First-principles data

## uncovered (110) face of molybdenum, C atom (bonded to 2 H, O and C) of intact adsorbed SiMe3(OEt), coverage 0.89 per nm²
r2SCAN+rVV10 results
minimum C–H bond length: 1.09 Å
longest C-H bond distance: 1.10 Å
d_C-O: 1.45 Å
r(C-C): 1.51 Å
z − z(top heavy atom of the adsorbate-free surface): 3.0 Å

## Cl in place of one Pt atom 4.0 Å below the Si-terminated PtSi(011) surface, axes b < a < c, Cl relaxes off the site
rev-vdW-DF2 results
remark: metastable, as a structure with a displaced host atom lies lower
vertical offset of Cl above the highest atoms of the clean substrate: -4.50 Å
Δr(Cl) relative to the lattice site: 0.84 Å
distance between Cl and the closest Si atom: 2.18 Å
partial charge on Cl from Bader analysis: -0.84 e
max. host atom displacement: 0.77 Å

## amorphous indium gallium zinc oxide with an atomic ratio of In:Ga:Zn = 2:2:1, O atom (bonded to 1 Ga and 2 Zn at 1.86 to 1.97 Å), defect-free, quenched sample 5
HSE06 on r2SCAN geometries results
remark: such values missed their lab check; a learned potential made the glass
¹⁷O quadrupolar coupling constant C_Q: 3.01 MHz

## gas-phase reaction RhCp(CO)(thf) → RhCp(thf) + CO, thf: tetrahydrofuran
a collision-limit estimate on ωB97M-V//PBE0-D3(BJ) results
remark: not checked against measurements; unsure, as CCSD(T) disagrees
log₁₀ of the upper-bound high-pressure-limit rate coefficient in s⁻¹ at 200 °C: -1.9
log₁₀ of the upper-bound high-pressure-limit rate coefficient in s⁻¹ at 300 °C: 1.7
log₁₀ of the upper-bound high-pressure-limit rate coefficient in s⁻¹ at 400 °C: 4.2